| Compound | Symmetry | Case | Functional | Remark | Result |
|---|---|---|---|---|---|
| TiSi₂ | Fddd, orthorhombic | suspended (001)-oriented film, 2.34 nm in thickness,, 11-atomic-layer slab, axes chosen so that a < b < c | RPBE on rescaled r²SCAN geometries | this method missed its lab check on elements' work functions | work function 3.51 eV |
| the aqueous equilibrium [Ga(H2O)6]³⁺ + NH3 ⇌ [Ga(NH3)(H2O)5]³⁺ + H2O | - | - | ωB97M-V/SMD//B3LYP-D4 with no outer waters | this method missed its lab check; the method's mean absolute error on like measurements is 8.1 log units | log10 of the binding constant at 25 °C 7.6; standard Gibbs energy of reaction at 25 °C -43.6 kJ/mol |
| indium zinc oxide (amorphous, 1 In per 2 Zn) | - | O atom (bonded to 1 In and 3 Zn; 2.91 Å from the defect) at an O vacancy holding one H (charge +1; as H on metal; the missing O was bonded to 2 In and 2 Zn; nearest metals Zn at 1.9 Å, In at 2.1 Å, In at 2.3 Å, Zn at 2.9 Å and Zn at 3.5 Å) | r²SCAN | not checked against measurements; a learned potential made the glass; without the cell's charged background, about 0.2 eV higher per unit of positive charge; with the core hole its sign may differ | initial-state O 1s binding-energy shift (relative to its element's mean in the defect-free film) -0.13 eV; initial-state O 1s binding-energy shift (relative to the same atom without the defect) 0.15 eV |
| clean m-ZrO₂(1̄11) | - | C atom (bonded to 3 H and Si; one of 3 alike) of intact adsorbed SiMe3Cl, 0.75 nm⁻² coverage | HSE06 ΔSCF on r²SCAN+rVV10 geometries | its lab check passed, but had no case like this; at best metastable, as a reacted form is lower | core-level C 1s binding energy (from the vacuum level of the adsorbate-free surface, calibrated to one measured line) 290.20 eV |
| dissociative (e,2e) reaction of gas-phase TaCl(OH) leading to neutral Ta(OH) and the Cl⁺ ion | - | - | r²SCAN-D4//ωB97X-D3(BJ) | not checked against measurements; a ground state's spin is unsure | thermochemical threshold energy at 0 K 18.58 eV |
| In-O bond breaking by H₂O₂(aq), without O-O scission, in In₂O₃ modeled as an In(OH)F(H₂O)-OIn(OH)₂(H₂O) cluster | - | extra explicit waters: 3, etchant: 1 M, path: new group binds to the metal first | PBE0-D3(BJ)/SMD//B3LYP-D4 | this method missed its lab check; in ωB97M-V/SMD it lies below a neighboring minimum, so is no barrier from that side; includes the metal's uptake of water; the metal may hold too few waters; forms with a further bridge, which can be much lower, were left out | Gibbs energy of the second transition state relative to the separated reactants (H transfer, 25 °C) -36.1 kJ/mol |
| wurtzite Ga₀.₇₅Sc₀.₂₅N containing 8.33 at.% boron relative to total cations | - | no applied stress, one SQS realization with cell contents Ga₃₂Sc₁₂B₄N₄₈, uniformly poled (one domain) | r²SCAN | not checked against measurements | piezoelectric constant e33 1.47 C/m²; piezoelectric constant e31 -0.40 C/m²; piezoelectric constant e15 -0.24 C/m²; piezoelectric constant e31,f of a clamped film -1.01 C/m² |
| am-Ga₂O₃ | - | O atom (neighbours Ga at 1.82 Å (which has 4 O), Ga at 1.89 Å (4 O), Ga at 2.11 Å (5 O); 2.31 Å from the defect) at an O vacancy (charge +2; the missing O was bonded to 4 Ga; nearest metals Ga at 2.1 Å, Ga at 2.2 Å, Ga at 2.3 Å, Ga at 2.4 Å and Ga at 3.3 Å), broadening of 1 eV, energy axis shifted so the ZnO peak matches experiment | r²SCAN with half a core hole | such values missed their lab check; a learned potential made the glass | onset of the O K-edge absorption (where the cross-section reaches 0.25 Mb) 532.54 eV; centroid of the O K-edge absorption (over 528 to 548 eV) 538.92 eV; peak energy of the O K-edge absorption (1st of 2 peaks) 534.9 eV; peak energy of the O K-edge absorption (2nd of 2 peaks) 538.4 eV |
| Co | P6₃/mmc, hexagonal | unsupported Ø 1.27 nm nanowire with [21̄1̄0] axial orientation, made, periodic cell containing 30 atoms | r²SCAN on rescaled PBEsol geometries | - | density of states at the Fermi level 0.796 states/(eV atom) |
| unimolecular decomposition of GeH₂(AsH₃)(g) to GeH(AsH₃)(g) and H(g) | - | - | B2GP-PLYP-D3(BJ)//ωB97X-D3(BJ) | not checked against measurements | bond dissociation energy at 0 K 2.86 eV |
| HCHO on Si(100)-(2×1) bearing an OH–H pair on every dimer in the same-side (non-alternating) arrangement along the row | - | 0.85 intact molecules per nm² | RPBE-D3//r²SCAN+rVV10 | not checked against measurements; at best metastable, as a reacted form is lower in r2SCAN+rVV10 | adsorption energy (negative if bound) -0.44 eV |
| LaPdO₃ | Pnma, orthorhombic | relaxed using the r2SCAN functional, c the shortest axis and b the longest | r²SCAN + Boltzmann transport with a constant relaxation time | this method missed its lab check on Hall coefficients for a constant mean free path; the mean Hall coefficient's sign depends on the scattering that is assumed; so anisotropic that a polycrystal's value can lie far from the mean | ordinary weak-field Hall coefficient at 295 K (negative if electron-like) (field along a) -0.482 ×10⁻¹⁰ m³/C; ordinary weak-field Hall coefficient at 295 K (negative if electron-like) (field along b) 2.30 ×10⁻¹⁰ m³/C; ordinary weak-field Hall coefficient at 295 K (negative if electron-like) (field along c) 0.187 ×10⁻¹⁰ m³/C; ordinary weak-field Hall coefficient at 295 K (negative if electron-like) (averaged over directions) 0.670 ×10⁻¹⁰ m³/C |